DFT results

Within DFT-r2SCAN, IrGe (space group Pnma) (+3.6% shear strain between [100] and [001]) is found to have a near-Fermi-level density of states (DOS, window half-width ≈ 0.2 eV) of 0.509 states/eV per atom, a strain energy of 5.495 meV atom⁻¹ and a shearing stress (τ) of 2.869 GPa. La6As2SbBi3 (space group C2/m) (+2% biaxial strain in the (010) plane) was studied in DFT-r2SCAN, where its mean atomic volume equals 35.0 Å³/atom. ordered Ba2Zn0.5Cd0.5 (space group P4/nmm) was studied in vdW-DF-cx, where its calculated band gap Eg equals 0.00 eV. Within PET-OMAD-S (machine-learned potential), Sn4AlAg3La2 (space group P-4m2) is found to have an E_form of -0.43 eV/atom. Within PET-MAD-S 1.6+D3(BJ) (machine-learned potential), B2Al4P3Sb3 (space group P-4m2) is found to have a mean atomic volume of 20.9 Å³/atom. Within GW (G₀W₀@HSE06), Sn4Ti2SrBaO12 (space group I4mm) is found to have a calculated band gap Eg of 3.16 eV. Within RS-DDH, C11H8BrN3O (space group P-1) (at 4 GPa) is found to have a calculated smallest direct gap of 3.926 eV. WSr3O6 (space group C2/m) (+1% biaxial strain in the (010) plane) was studied in SevenNet-l3i5 (machine-learned potential), where its strain energy equals 1.824 meV atom⁻¹ and its mean in-plane stress σ∥ (positive = tensile) equals 1.858 GPa. Within DFT-r2SCAN, Mg2Pu (space group Fd-3m) (remark: doubtful) is found to have a longitudinal sound velocity vl (polycrystalline) of 2.908 km s⁻¹, a transverse wave speed cT in a polycrystalline solid of 1.415 km s⁻¹ and an elastic Debye temperature θD of 159.7 K. Within BEEF-vdW, Co4NbTi3 (space group R-3m) is found to have an E_form of -0.28 eV/atom. Within DFT-PBEsol, In4P (space group P-3m1) is found to have a mean atomic volume of 24.3 Å³/atom. Within DFT-HSE06, Fe2SrBa3Se9 (space group P3m1) (remark: not the ground state) is found to have a near-Fermi-level density of states (DOS, window half-width ≈ 0.4 eV) of 0.280 states/eV per atom and a largest on-site spin moment of 3.583 μ_B. Within DFT-HSE06, InN (space group P4_2/mnm) (-0.5% biaxial strain in the (001) plane) is found to have a calculated band gap Eg of 0.87 eV. Experiment gives unstrained InN (wurtzite, P63mc) a band gap of 0.69 eV (0 K). SnBa4Cl10 (space group I4/m) was studied in M06-SX, where its calculated smallest direct gap equals 5.443 eV. Within DFT-PBEsol, Ti2SrEuO6 (space group I-42m) (+0.75% biaxial strain in the (001) plane) is found to have a net magnetic moment μ of 0.68 Bohr magnetons per atom. Within DFT (LDA), TiSrO3 (space group P4mm) (on the lattice of BaTiO3) (remark: doubtful) is found to have a harmonic mean of the directional hole effective masses of 1.216 m0. GaLiK2F6 (space group Fm-3m) (at 10 GPa) was studied in DFT-PBEsol, where its effective mass of electrons equals 0.71 m0. CaGa4O7 (space group C2/c) (+1% uniaxial strain along [010]) was studied in DFT-HSE06, where its calculated smallest direct gap equals 4.404 eV. Within MACE-MPA-0 (machine-learned potential), L12 Pd3V is found to have an E_form of -0.23 eV/atom. Within PBEsol+DMFT, VZr2S4Se2 (space group P3m1) (at 2 GPa) is found to have a maximum dynamically screened moment of a d shell in the paramagnetic state of 0.673 μ_B, a largest unscreened (instantaneous) d-shell local moment of 1.901 μ_B and an effective mass enhancement of 1.630. TiZrMg2O6 (space group R3) (+3% biaxial strain in the (11-20) plane) was studied in DFT-PBEsol, where its median of the optical transition energies equals 6.889 eV, its strain energy equals 16.02 meV atom⁻¹ and its mean in-plane stress σ∥ (positive = tensile) equals 7.835 GPa. Within rVV10, Ti3Cu2In3 (space group P-62m) is found to have a net magnetic moment μ of 0.06 Bohr magnetons per atom. C4H3RuO4P (space group Cc) was studied in rev-vdW-DF2 (remark: doubtful), where its harmonic mean of the directional hole effective masses equals 8.487 m0. Pt3Co4Mn3 (space group P3m1) was studied in DFT (LDA) (remark: doubtful: the run may have ended in a false, metastable or unconverged electronic or spin state), where its near-Fermi-level density of states (DOS, window half-width ≈ 0.2 eV) equals 1.180 states/eV per atom, its spin polarisation of the electronic states near the Fermi level equals -19.50 % and its largest on-site spin moment equals 1.765 μ_B.